DFT results

- Y2Fe4Co13 in R3m: r2SCAN meta-GGA per-atom electron population of the occupied Y(4d) states 2.4, mean energy of the filled yttrium 4d states measured from the Fermi level -2.66 eV, per-atom electron population of the occupied Fe(3d) states 6.7, mean energy of the filled iron 3d states measured from the Fermi level -3.08 eV, per-atom electron population of the occupied Co(3d) states 7.8, mean energy of the filled cobalt 3d states measured from the Fermi level -2.75 eV
- MgO in Ibam: r2SCAN meta-GGA per-atom electron population of the occupied O(2p) states 5.5, occupied O 2p band centre relative to the VBM -1.79 eV
- RaPdO2 in Cmcm: r2SCAN meta-GGA per-atom electron population of the occupied Pd(4d) states 8.6, occupied Pd 4d band centre relative to the VBM -3.32 eV, per-atom electron population of the occupied O(2p) states 5.1, occupied O 2p band centre relative to the VBM -3.82 eV
- ZrPdAs in Pmmn: r2SCAN meta-GGA per-atom electron population of the occupied Zr(4d) states 3.1, mean energy of the filled zirconium 4d states measured from the Fermi level -2.87 eV, per-atom electron population of the occupied Pd(4d) states 9.2, mean energy of the filled palladium 4d states measured from the Fermi level -4.00 eV, per-atom electron population of the occupied As(4s) states 1.5, mean energy of the filled arsenic 4s states measured from the Fermi level -12.65 eV
- Zr2AuGe2 in P4/mbm: r2SCAN meta-GGA per-atom electron population of the occupied Zr(4d) states 3.2, mean energy of the filled zirconium 4d states measured from the Fermi level -2.65 eV, per-atom electron population of the occupied Au(5d) states 9.6, mean energy of the filled gold 5d states measured from the Fermi level -5.49 eV, per-atom electron population of the occupied Ge(4s) states 1.3, mean energy of the filled germanium 4s states measured from the Fermi level -9.88 eV
- LaMgSi in P4/nmm: r2SCAN meta-GGA per-atom electron population of the occupied La(5d) states 2.3, mean energy of the filled lanthanum 5d states measured from the Fermi level -2.11 eV, per-atom electron population of the occupied La(4f) states 0.1, mean energy of the filled lanthanum 4f states measured from the Fermi level -1.73 eV, per-atom electron population of the occupied Si(3p) states 3.6, mean energy of the filled silicon 3p states measured from the Fermi level -2.51 eV
- Sr3Pd7B2 in R-3m: r2SCAN meta-GGA per-atom electron population of the occupied Pd(4d) states 9.3, mean energy of the filled palladium 4d states measured from the Fermi level -3.35 eV, per-atom electron population of the occupied B(2p) states 2.4, mean energy of the filled boron 2p states measured from the Fermi level -4.43 eV
- Zr2S3 in P2_1/m: r2SCAN meta-GGA per-atom electron population of the occupied Zr(4d) states 2.9, per-atom electron population of the occupied S(3p) states 4.6, mean energy of the filled sulfur 3p states measured from the Fermi level -4.47 eV
- Na3SmMn3O3(AsO4)3 in P6_3/m: r²SCAN+U per-atom electron population of the occupied Sm(5d) states 1.1, occupied Sm 5d band centre relative to the VBM -4.31 eV, per-atom electron population of the occupied Mn(3d) states 4.9, occupied Mn 3d band centre relative to the VBM -3.62 eV, per-atom electron population of the occupied As(4s) states 0.5, occupied As 4s band centre relative to the VBM -9.71 eV
- NaTl2RhCl6 in Fm-3m: r²SCAN+rVV10 per-atom electron population of the occupied Tl(6s) states 2.0, occupied Tl 6s band centre relative to the VBM -3.37 eV, per-atom electron population of the occupied Tl(6p) states 0.7, per-atom electron population of the occupied Rh(4d) states 7.6, occupied Rh 4d band centre relative to the VBM -2.12 eV, per-atom electron population of the occupied Cl(3p) states 5.4
- Mg3Ir2H12 in Cm: r2SCAN meta-GGA per-atom electron population of the occupied Ir(5d) states 8.2, occupied Ir 5d band centre relative to the VBM -1.82 eV, per-atom electron population of the occupied H(1s) states 1.3, occupied H 1s band centre relative to the VBM -2.91 eV
- NaCuSe in P4/nmm: r2SCAN meta-GGA per-atom electron population of the occupied Cu(3d) states 9.8, occupied Cu 3d band centre relative to the VBM -2.06 eV, per-atom electron population of the occupied Se(4p) states 5.1, occupied Se 4p band centre relative to the VBM -3.61 eV
- BaSr2Ca6 in P-6m2: r2SCAN meta-GGA per-atom electron population of the occupied Ba(5p) states 6.0, mean energy of the filled barium 5p states measured from the Fermi level -14.34 eV
- GdIrSi3 in I4mm: r2SCAN meta-GGA per-atom electron population of the occupied Si(3p) states 2.7, mean energy of the filled silicon 3p states measured from the Fermi level -4.42 eV
- BaPt3GaSi in Cmcm: r2SCAN meta-GGA per-atom electron population of the occupied Ga(4p) states 2.3, mean energy of the filled gallium 4p states measured from the Fermi level -3.42 eV, per-atom electron population of the occupied Si(3p) states 2.8, mean energy of the filled silicon 3p states measured from the Fermi level -4.45 eV
- Y3CuSi2 in Pnma: r2SCAN meta-GGA per-atom electron population of the occupied Y(4d) states 2.0, mean energy of the filled yttrium 4d states measured from the Fermi level -1.94 eV, per-atom electron population of the occupied Cu(3d) states 9.6, mean energy of the filled copper 3d states measured from the Fermi level -3.62 eV, per-atom electron population of the occupied Si(3p) states 3.3, mean energy of the filled silicon 3p states measured from the Fermi level -2.19 eV